Simulation summary

According to HSE06+D3(BJ), a free-standing 2D crystal of tantalum(IV) telluride (TaTe2) (P-6m2, hexagonal) (2 layers thick) has an electronic density of states near the Fermi level (within about 0.2 eV) of 0.724 states/eV per atom.
At the SCAN+rVV10 level, a neutral Zr vacancy (V_Zr) in PtSnZrS6 (Cm, monoclinic) (supercell of 36 atoms) shows a calculated width of the largest electronic gap close to EF of 1.243 eV and a calculated HOMO-LUMO gap of 0.098 eV.
According to PBEsol, a neutral Zn vacancy (site 2 of 4) in Zn7SSe6 (Imm2) (28-atom cell) (remark: doubtful) has a total magnetic moment per cell of 0.228 μB and a maximum spin magnetic moment on a single atom of 0.073 μB.
According to BEEF-vdW, N at the O position (N_O) (site 4 of 5) in ordered Mg0.2Zn0.8O (R3m, rhombohedral) (6.67% N doping) (remark: doubtful) has a total magnetic moment per cell of 1.001 μB and a maximum spin magnetic moment on a single atom of 0.420 μB.
At the LDA level, Zn4CdS2Te3 (11-20) (R3m, rhombohedral) (8.3 Å thick film) shows a calculated direct band gap of 1.540 eV.
According to r2SCAN+rVV10, O at the N position (O_N) (site 3 of 4) in ZrHf6N7 (C2/m, monoclinic) (1/21 substitution) has an electronic density of states near the Fermi level (within about 0.4 eV) of 0.300 states/eV per atom.
At the r2SCAN+rVV10 level, tantalum(III) nitride (TaN) (P-62m, hexagonal) shows an electronic density of states near the Fermi level (within about 0.4 eV) of 0.097 states/eV per atom.
At the vdW-DF2 level, Mo3Ti (010) (P21/m, monoclinic) (8.8 Å thick film) shows an electronic density of states near the Fermi level (within about 0.2 eV) of 0.880 states/eV per atom.
At the r2SCAN level, HfBC (P-6m2, hexagonal) shows a calculated band gap of 0.0 eV.
According to r2SCAN, Al at the Si position (Al_Si) in A15 W3Si (Pm-3n, cubic) (1/8 substitution) has a lattice parameter a of 4.921 Å, an average of the 12 shortest interatomic distances from the doping site of 2.767 Å and a volumetric strain based on volume per atom of 0.428 %.
According to r2SCAN+SOC, IrBa (P63/mmc, hexagonal) (remark: doubtful: it includes the strain energy of another functional's geometry) has a formation energy from the elements of -0.3 eV atom⁻¹.
At the rVV10 level, a free-standing 2D crystal of TaNaBr6 (C2/m, monoclinic) (1L) (remark: doubtful) shows a conduction-band effective mass of 1.55 m_e.